Calculated properties

crystal  symmetry  expt.  method  calculated band gap [eV]
cubic KTaO3  Pm-3m, no. 221  band gap = 3.4 eV  DFT-HSE06  3.59